Ba3FeO4 (P63/m) was studied in HSE, where its largest atomic moment equals 3.23 μB, its magnetisation equals 0.30 T and its lead of parallel spins over the best other order equals 0.0 meV per magnetic atom.
Cs$_{2}$NiSb$_{2}$ (Cmcm) was studied in r²SCAN, where its density equals 4.96 g/cm³, its energy above competing phases equals 26 meV/atom and its cohesive energy equals 2.69 eV/atom.
Within r²SCAN, ScTiNi2Sn (P4/mbm) is found to have a net magnetic moment of 0.0 μB per atom.
Within r²SCAN, KCr$_{2}$O$_{4}$ (P2$_{1}$/m) is found to have a formation energy of -2.3 eV per atom.
Within r²SCAN+rVV10, Ti$_{2}$SbTe$_{2}$ (R$\bar{3}$m) is found to have a density of 6.23 g/cm³, an energy above competing phases of 78 meV/atom, a cohesive energy of 4.20 eV/atom and a states at Fermi level of 0.59 per eV per atom.
Within r²SCAN+U, CdFeF6 (P-31c) is found to have a density of 4.37 g/cm³ and an energy above competing phases of 17 meV/atom.
CsBaVS4 (P21/m) was studied in GGA-PBE, where its volume equals 33 Å³ per atom.
LiBeN (P4/nmm) was studied in GGA-PBE, where its net magnetic moment equals 0.0 μB per atom.
Within GGA-PBE, NiCl2 (R-3m) is found to have a net magnetic moment of 0.0 μB per atom.
Within r²SCAN+rVV10, Na2LiBe3As3 (R3m) is found to have a net magnetic moment of 0.0 μB per atom.
Within GGA-PBE, MnNiPt (Pnma) is found to have a largest atomic moment of 3.37 μB, a magnetisation of 0.00 T, a size of the spin polarisation at Fermi level of 0.0 % and a lead of parallel spins over the best other order of -215 meV per magnetic atom.
AgGaP$_{2}$S$_{6}$ (P2/c) was studied in HSE, where its calculated band gap equals 2.4 eV.
Sr$_{2}$Bi$_{3}$ (I4/mmm) was studied in r²SCAN, where its density equals 7.14 g/cm³, its energy above competing phases equals 120 meV/atom, its cohesive energy equals 2.81 eV/atom and its states at Fermi level equals 0.51 per eV per atom.
Within HSE06 with spin-orbit coupling, Li3LaSb2 (P-3m1) is found to have an excess of the least direct gap over the band gap by HSE06 with spin-orbit coupling of 0.72 eV and a narrowing of HSE06's band gap by spin-orbit coupling of 0.17 eV.
Within r²SCAN+U, quadruple perovskite CaCu3Mn4O12 (Im-3) is found to have a calculated least direct gap of 0.64 eV.
La2PdCuGe6 (P4mm) was studied in GGA-PBEsol, where its volume equals 19 Å³ per atom.
FeCl$_{3}$ (C2/m) was studied in r²SCAN+rVV10, where its calculated band gap equals 1.3 eV.
RbCrCl3 (C2/c) (temperature: 800) was studied in PET-OMat, by heating in classical dynamics, where its temperature of its mean structure's first change of symmetry in dynamics under a universal potential equals 375 K.
As$_{2}$Te$_{2}$Se (R3m) was studied in r²SCAN+D4, where its formation energy equals 0.0 eV per atom.
Within r²SCAN, TiPdGe (P$\bar{6}$2m) is found to have a shear modulus of 66 GPa and a Young's modulus of 174 GPa.
Within r²SCAN+rVV10, LaZrAs (I4/mmm) is found to have a volume of 25 Å³ per atom.
Within r²SCAN, Co$_{3}$V$_{3}$O$_{8}$ (R$\bar{3}$m) is found to have a largest atomic moment of 2.48 μB and a magnetisation of 0.16 T.
Li$_{2}$HfO$_{3}$ (C2/c) was studied in GGA-PBE, where its volume equals 10 Å³ per atom.
BeGeB$_{2}$O$_{6}$ (P1) was studied in a learned potential, on a structure that the potential relaxed and DFT didn't, where its volume by a learned potential, on a structure that it relaxed and DFT didn't equals 8.11 Å³ per atom, its formation energy by a learned potential, on a structure that it relaxed and DFT didn't equals -2.468 eV per atom and its energy above rivals by a learned potential, on a structure that it relaxed and DFT didn't equals 115 meV per atom.